crystal & symmetry & case & functional & capacity on filling it with H [mAh/g] & largest strain on filling it with H [%] \\
\hline
MnRhO$_{4}$ & P$\bar{4}$2$_{1}$m, #113 & element: H & r²SCAN+U & 120 & 7.7 \\